detailed balance with unit sticking on optB88-vdW//rev-vdW-DF2 run on Ni(tmeda)Cl2 adsorbed on Al/Ni-terminated NiAl(110), tmeda: tetramethylethylenediamine (remark: the same calculation in rev-vdW-DF2 missed its lab check on binding energies) finished: log10(k_des/s⁻¹) at 200 °C = -1.5, log10(k_des/s⁻¹) at 300 °C = 1.6, log10(k_des/s⁻¹) at 400 °C = 3.8